{"compound": "MgBeHfS4", "space_group": "Pnma", "method": "DFT-r2SCAN", "theoretical density [g/cm^3]": 4.20, "energy relative to competing phases [meV/atom]": 71, "cohesion energy [eV/atom]": 4.91}
{"compound": "Rh2Ti2V2N3", "space_group": "P-3m1", "method": "OFR2", "theoretical density [g/cm^3]": 7.67, "electronic density of states at the Fermi level N(EF) [per eV per atom]": 0.64}